Simulation summary

aluminium tantalate (C2/c, no. 15), (001) biaxial strain, ε = +1.5%
functional: SevenNet-0 (machine-learned potential)
total energy per atom referenced to zero strain: 2.315 meV atom⁻¹
⟨σ_∥⟩ (tension positive): 2.238 GPa